Computed values

monoclinic Tl2ScYTe4 (No. 10), V_Te^{0} center (next to 1 Sc, 3 Tl and 2 Y), 32-atom cell, chemical potentials of the pure elements by OFR2 (remark: doubtful: it includes the strain energy of another functional's geometry) → formation energy E_f 3.50 eV
monoclinic Sn3Rh4Sb (No. 6), Sn_i^{0} center, 32-atom cell, chemical potentials of the pure elements by PBEsol (remark: doubtful: a label or description may not fit the structure that was computed) → formation energy E_f 2.74 eV
CaRh2Ge2 (P4/nmm), neutral Ca vacancy, 30-atom cell, from the pure elements by r²SCAN → formation energy E_f 3.41 eV
trigonal La2GeBr2 (No. 164), Br_La^{0} center, 35-atom cell, chemical potentials of the pure elements by r2SCAN+rVV10 → formation energy E_f 3.26 eV